DFT results

r2SCAN predicts that La6CuAuAl6Si4 in P-62m (+3% biaxial strain in the (0001) plane) has a lattice parameter a of 7.478 Å, a c-axis lattice parameter of 8.638 Å, a ρ of 5.431 g cm⁻³, a mean distance to the closest neighbouring atom of 2.883 Å, a shortest Al–neighbor distance in the first coordination shell of 2.684 Å and a longest Al bond length in the first coordination shell of 2.998 Å.
PBEsol predicts that Ge2 Li2 Te3 in C2/m, monoclinic has an onset of the high-absorption region (α ≥ 10/μm) of 1.103 eV, an optical reflectance for 589 nm light of 51.32 %, a refractive index at 589 nm of 3.348, an imaginary refractive index (589 nm) of 2.933, a refractive index at 193 nm of 1.363 and an imaginary refractive index (193 nm) of 1.871.